crystal & space group & system & method & remark & result \\
\hline
monoclinic Ag1 K1 O2 & C2/c & (001) plane strained biaxially by +0.5% & r²SCAN & without LO-TO splitting & highest zone-center phonon frequency 596 cm-1 \\
tetragonal Au1 B1 S2 & I$\bar{4}$2d & - & PBEsol & - & calculated band gap 1.48 eV \\